Relaxed structures from a DFT study of Ir(C2H4)2(acac) adsorbed on Ir(211) precovered with 4.4 Al per nm²

They can include metastable forms and reference structures, such as a clean host or a free molecule. Learned potentials proposed many of the starting structures, and made any amorphous part.

A slab (Al8C9H15Ir121O2), relaxed in rev-vdW-DF2 with the first 60 atoms held:
155
Lattice="13.643 0 0 -2.7286 13.3674 0 0 0 27.5" pbc="T T F"
Ir 6.822 0 6
Ir -0.273 1.337 6
Ir 6.276 2.674 6
Ir -0.819 4.01 6
Ir 5.73 5.347 6
Ir -1.364 6.684 6
Ir 5.184 8.02 6
Ir -1.91 9.357 6
Ir 4.639 10.694 6
Ir -2.456 12.031 6
Ir 2.183 0.446 6.788
Ir 8.732 1.782 6.788
Ir 1.637 3.119 6.788
Ir 8.186 4.456 6.788
Ir 1.091 5.792 6.788
Ir 7.64 7.129 6.788
Ir 0.546 8.466 6.788
Ir 7.094 9.803 6.788
Ir 0 11.139 6.788
Ir 6.549 12.476 6.788
Ir 11.187 0.891 7.575
Ir 4.093 2.228 7.575
Ir 10.642 3.565 7.575
Ir 3.547 4.901 7.575
Ir 10.096 6.238 7.575
Ir 3.002 7.575 7.575
Ir 9.55 8.912 7.575
Ir 2.456 10.248 7.575
Ir 9.004 11.585 7.575
Ir 1.91 12.922 7.575
Ir 0 0 8.363
Ir 6.549 1.337 8.363
Ir -0.546 2.674 8.363
Ir 6.003 4.01 8.363
Ir -1.091 5.347 8.363
Ir 5.457 6.684 8.363
Ir -1.637 8.02 8.363
Ir 4.912 9.357 8.363
Ir -2.183 10.694 8.363
Ir 4.366 12.031 8.363
Ir 9.004 0.446 9.151
Ir 1.91 1.782 9.151
Ir 8.459 3.119 9.151
Ir 1.364 4.456 9.151
Ir 7.913 5.792 9.151
Ir 0.819 7.129 9.151
Ir 7.367 8.466 9.151
Ir 0.273 9.803 9.151
Ir 6.822 11.139 9.151
Ir -0.273 12.476 9.151
Ir 4.366 0.891 9.938
Ir 10.914 2.228 9.938
Ir 3.82 3.565 9.938
Ir 10.369 4.901 9.938
Ir 3.274 6.238 9.938
Ir 9.823 7.575 9.938
Ir 2.729 8.912 9.938
Ir 9.277 10.248 9.938
Ir 2.183 11.585 9.938
Ir 8.732 12.922 9.938
Ir 6.799 0 10.674
Ir 13.36 1.321 10.677
Ir 6.257 2.69 10.675
Ir 12.814 4.006 10.659
Ir 5.711 5.357 10.689
Ir 12.269 6.686 10.66
Ir 5.167 8.009 10.676
Ir 11.71 9.369 10.682
Ir 4.627 10.674 10.681
Ir 11.171 12.029 10.66
Ir 2.155 0.447 11.497
Ir 8.704 1.783 11.515
Ir 1.607 3.113 11.511
Ir 8.155 4.455 11.525
Ir 1.058 5.788 11.513
Ir 7.605 7.114 11.508
Ir 0.515 8.463 11.509
Ir 7.056 9.797 11.499
Ir -0.02 11.126 11.499
Ir 6.517 12.476 11.504
Ir 11.177 0.892 12.256
Ir 4.063 2.26 12.307
Ir 10.644 3.566 12.259
Ir 3.533 4.886 12.28
Ir 10.094 6.238 12.266
Ir 3.005 7.577 12.283
Ir 9.541 8.907 12.27
Ir 2.459 10.23 12.281
Ir 9.015 11.592 12.254
Ir 1.911 12.93 12.27
Ir 6.546 1.351 13.015
Ir 13.089 2.656 13.043
Ir 12.534 5.346 13.03
Ir 11.998 8.033 13.037
Ir 4.365 12.025 13.034
Ir 5.987 4.038 13.085
Ir 5.428 6.686 13.103
Ir 4.913 9.304 13.067
Ir -2.182 10.728 13.056
Ir 10.919 13.33 13.067
Ir 7.373 8.477 13.843
Ir -0.243 12.475 13.822
Ir 8.982 0.433 13.942
Ir 1.855 1.733 13.907
Ir 8.458 3.119 13.913
Ir 1.286 4.436 13.884
Ir 7.894 5.817 13.943
Ir 0.754 7.147 13.912
Ir 0.25 9.812 13.944
Ir 6.783 11.125 13.89
Ir 3.11 6.205 14.55
Ir 9.214 10.26 14.527
Ir 8.664 12.885 14.531
Ir 4.374 0.883 14.571
Ir 10.892 2.207 14.579
Ir 10.348 4.901 14.587
Ir 9.815 7.593 14.587
Ir 2.702 8.87 14.615
Ir 2.174 11.573 14.568
Ir 3.752 3.513 14.673
Al 6.694 0.01 15.178
Al 13.237 1.155 15.212
Al 6.291 2.76 15.208
Al 12.689 3.953 15.219
Al 12.148 6.688 15.217
Al 11.559 9.483 15.207
Al 4.591 10.603 15.194
Al 5.82 5.605 15.385
O 5.861 4.031 16.558
C 3.408 4.484 16.643
C 3.45 5.965 16.58
C 4.498 3.563 16.716
O 4.793 6.517 16.682
Ir 4.71 8.697 16.673
H 7.336 7.915 16.753
H 2.468 4.094 17.042
H 4.044 11.523 17.09
H 7.245 9.682 17.231
H 2.282 7.634 17.343
C 6.806 8.685 17.325
H 5.107 1.625 17.505
H 1.511 6.049 17.485
C 2.472 6.579 17.563
C 4.498 10.628 17.561
H 3.385 2.009 17.703
C 4.397 2.437 17.715
H 2.499 9.795 17.749
C 3.535 9.684 18.086
H 5.384 10.905 18.142
C 5.998 8.337 18.42
H 2.856 6.475 18.596
H 4.612 2.838 18.721
H 5.87 7.29 18.698
H 3.64 9.291 19.1
H 5.818 9.061 19.219
